Computed values

Task: estimate the r2SCAN+rVV10//rev-vdW-DF2 result for the reaction Sc(Me-amd)3* → Sc(CH3NC(CH3)NCH2)(Me-amd)2* + H* on Al/Sc-terminated Al3Sc(111) precovered with 10.3 Sc per nm² (2.03 nm² cell, Me-amd: N,N'-dimethylacetamidinate) (remark: the same calculation in rev-vdW-DF2 missed its lab check on clean surfaces' barriers; the barrier may be too high, as the path starts above the reactants' lowest state; the surface itself rearranges).
Answer: energy of the transition state relative to the gas-phase reactant -6.63 eV

Q: What does B3LYP-D4/C-PCM give for the first transition state in the aqueous oxidation of the Si-H bond of Si(OH)-H on an edge of a ten-atom cage cut from silicon and capped with H, as on a (100) face (a cluster model of silicon) by H2O2 with F⁻ (3 further explicit waters, etchant at 1 mol/L, its parts already together, multistep oxidation; at this point: Si-O forms and H transfer)?
A: The Si-H distance (bond to the leaving group) is 1.488 Å, the magnitude of the imaginary frequency is 189 cm-1, the Si-O distance (forming bond) is 2.037 Å and the angle between the forming bond and the bond to the leaving group is 83 degrees.

Q: What does ωB97M-V//r2SCAN+rVV10 give for the ligand transfer F* + AlCl(CH3)2 → CH3* + AlFCl(CH3), which hands CH3 to a top In atom (originally bonded to 3 O and 3 F; already with 1 CH3 in place of as many F) on fluorinated bixbyite In2O3(111), F areal density 3.4 × 10¹⁴ cm⁻² (1.78 nm² cell) (remark: not checked against measurements; the ligand ends on another atom)?
A: The reaction energy (from the separated reactants to the separated products) is -0.34 eV.

Q: What does RPBE on rescaled PBEsol geometries give for a freestanding 1.19 nm (0001) film of Co (P63/mmc) (6 atomic layers, with 9.6 N atoms/nm² adsorbed in an ordered layer on the top face) (remark: this method missed its lab check on elements' work functions)?
A: The work function (mean of the top and bottom faces) is 5.34 eV.

Q: What does DD-PBE0 give for interstitial H in amorphous In-Sn-Zn oxide (In:Sn:Zn = 4:1:1) (remark: a learned potential made the glass; not checked against measurements; in r2SCAN it would probably ionise first at some sites; a larger cell would probably lower r2SCAN's barrier at some sites)?
A: The standard deviation over sites of the lowest single-hop barrier (charge -1, H moves among the metals) is 0.30 eV.

Q: What does HSE06 give for interstitial H near the interface of SiO2 on the polar faces of Al0.25Ga0.75N (2.4 Å into the amorphous SiO2 from interface 1, the metal face, (0001), of Al0.25Ga0.75N against SiO2, bonded to 1 O at charge +1, bonded to 1 Al + 1 Si at charge -1) (remark: one site in one model; one charge is only metastable; the H stays a proton, with its electrons on the stack's own atoms; this method missed its lab check)?
A: The transition level above valence band of Al0.25Ga0.75N (+1/0) is 3.85 eV, the transition level below conduction band of Al0.25Ga0.75N (+1/0) is -0.13 eV, the transition level above valence band of amorphous SiO2 (+1/0) is 4.85 eV and the transition level below conduction band of amorphous SiO2 (+1/0) is 2.62 eV.

Task: estimate the TASK on r2SCAN+rVV10 geometries result for F-substituted 2H-WS2 (P63/mmc, 6.25% of the S sublattice, 2.3×10²¹ dopants/cm³) (bulk layered crystal, periodic array of neutral dopants, at the undoped r2SCAN+rVV10 lattice, site symmetry m, no spin-orbit coupling) (remark: not checked against measurements).
Answer: computed band gap of the undoped host 1.373 eV

Task: estimate the rev-vdW-DF2//r2SCAN+rVV10 result for the removal of one surface atom as PBr3(g) on Br adsorbed on clean InP(110), coverage 4.1 nm⁻² (1.47 nm² cell) (remark: not checked against measurements; a rebuilt layer, which a real surface needn't reach; an upper bound).
Answer: removal energy (at the easiest site found, with any ligands taken from the surface) 5.35 eV

Task: estimate the rev-vdW-DF2 result for an interstitial B atom beneath the Rh(100) surface (1.7 B atoms/nm², most stable site up to 2.15 Å deep) (remark: this method missed its lab check on pure metals).
Answer: absorption energy (B taken from gaseous BH3 minus 3/2 H2, negative if exothermic) -1.25 eV and energy relative to B on the surface 1.09 eV

Q: What does r2SCAN give for an O atom (bonded to 3 Ga; 3.41 Å from the defect) at interstitial H (charge -1; as a hydroxyl; nearest metals Ga at 2.3 Å, Zn at 2.6 Å, In at 2.7 Å, Ga at 2.7 Å and Ga at 3.0 Å) in amorphous mixed oxide of indium, gallium and zinc in the atomic proportions 3:2:1 (remark: such values missed their lab check; a learned potential made the glass; it may ionize in a larger cell; metals trap two of the electrons, and in HSE06 such forms are almost never as stable as charge +1)?
A: The quadrupole coupling C_Q of ¹⁷O is 5.68 MHz and the field-gradient asymmetry η is 0.51.

Q: What does PBEsol give for a perfect crystal of fcc Ir (pulled normal to (112) at 0 K with the lateral lattice held and no shear, in its smallest cell, which allows no slip, tension positive)?
A: The normal stress (at 0% strain) is -0.2 GPa, the normal stress (at 3% strain) is 19.0 GPa, the normal stress (at 6% strain) is 33.2 GPa, the normal stress (at 9% strain) is 43.1 GPa, the normal stress (at 12% strain) is 49.2 GPa and the normal stress (at 15% strain) is 52.2 GPa.

Task: estimate the rev-vdW-DF2//r2SCAN+rVV10 result for the etch step (*N)2(*NH)Si(NH2) + HF(g) → (*N)2(*NH)SiF + NH3(g) (HF replacing NH2, with a neighbouring group of the surface as the proton's relay) on a-Si3N4 (NH2 areal density = 4.3 nm⁻², NH areal density = 4.3 nm⁻²) (at the Si that starts bonded to N at 1.71, N at 1.71, N at 1.81 and N at 1.85 Å, whose 1.71 Å bond breaks, 1.16 nm² cell) (remark: not checked against measurements; a proton is already shared or passed in the adsorbed state; one patch of a glass that a learned potential made; one site of one small amorphous model; the surface is metastable, as it has a lower form).
Answer: adsorption energy before reaction (negative if bound) -0.92 eV

Q: What does RPBE//r2SCAN+rVV10 give for the reaction Sn-O-H* + SiH3(NiPr2) → Sn-O-SiH3* + HNiPr2 (next cycle's ligand exchange; following O-H* + SnCl4 → O-SnCl3* + HCl and then O-SnCl3* + H2O → O-SnCl2(OH)* + HCl and then O-SnCl2(OH)* + H2O → O-SnCl(OH)2* + HCl and then O-SnCl(OH)2* + H2O → O-Sn(OH)3* + HCl; the grafted Sn is bonded to one O and one OH of the surface) on SiO2(101) (α-cristobalite, 4.9 single silanols/nm²) (1.63 nm² cell) (remark: not checked against measurements; the starting surface has a lower form)?
A: The adsorption energy before reaction (negative if bound) is 0.36 eV and the reaction energy (from the separated reactants to the separated products, at the best site found) is -0.71 eV.

Q: What does HSE06 ΔSCF on r2SCAN+rVV10 geometries give for a Cl atom (bonded to Hf; accepting an H bond from N; one of 2 alike) of intact adsorbed HfCl4 on (10-10) surface of GaN with one NH2 group bound to each outermost gallium atom and one hydrogen atom to each outermost nitrogen atom (coverage 1.01 per nm²) (remark: not checked against measurements)?
A: The core-level Cl 2p3/2 binding-energy shift (relative to Cl bonded to Hf in gaseous HfCl4) is -3.41 eV.

Task: estimate the r2SCAN on HSE06 geometries result for the Hf(Ge)–Hf(Ge) center in hexagonal GeO2 (charge +1, spin 1/2, about C1 symmetry, nucleus: Hf with 4 O at 1.91 to 2.09 Å, part of the defect, 2.09 Å from the atom with the most spin) (remark: a lower, rearranged state exists).
Answer: net spin on the atom (in its Voronoi cell) -0.008 electrons

Q: What does RPBE give for a lone Ni atom adsorbed on Ta(110) with both in-plane lattice constants expanded by 1.5% (remark: the same calculation in r2SCAN+rVV10 missed its lab check on metal adatoms)?
A: The adsorption energy from the free atom (negative if bound) is -4.544 eV.